Calculated properties

crystal & space group & theory & avg. Bader vol. (Dy) [Å³] & avg. Bader vol. (Pt) [Å³] & avg. Bader vol. (P) [Å³] \\
\hline
DyPt₈P₂ & C2/m & r2SCAN & 15.1 & 17.6 & 11.1 \\